| Compound | Symmetry | System | Functional | Result |
|---|---|---|---|---|
| Ti2NbSb | - | (110) film, about 10 Å thick (on the ordered crystal's own axes), with P for the outermost Sb | DFT (PBEsol) | mean distance to the nearest neighbour 2.700 Å; height between the outermost atoms 7.194 Å; distance from a replaced site to the nearest atom of the rest of the film 2.717 Å |
| Sc5CN4(110) surface | I4/m | 10.1 Å thick film | hybrid DFT (HSE06) | calculated band gap 0.0 eV |